Simulation summary

[r2SCAN] Sc4SbS3 (P63/mmc): bulk modulus = 95 GPa
[r2SCAN] monoclinic Sc₆AsP₂S₃ (C2/m): small-sphere absorption in water over the 400–700 nm range = 13 μm²/μm³, small-sphere absorption in water over the 700–1350 nm range = 20 μm²/μm³